Calculated properties

With PBEsol, we obtain for ScNbO4 (space group Cmmm) (-1.6% uniaxial strain along [100]) an average electron effective mass of 0.85 m0.
Calculations on C5H5ClIP (space group P21/m) with LDA (remark: doubtful) yield an average electron effective mass of 2.18 m0.
Calculations on Al2PAs (space group R-3m, no. 166) with SCAN+rVV10 yield an average electron effective mass of 0.21 m0.
With r²SCAN+D3(BJ), we obtain for InGaS2 (space group P3m1, no. 156) an average electron effective mass of 0.20 m0.